First-principles data

crystal, space group, method, mean bond length between the Pb site and its 4 nearest neighbours [angstrom]
Zn₃Pb₅S₈, Pm, HSE06, 2.893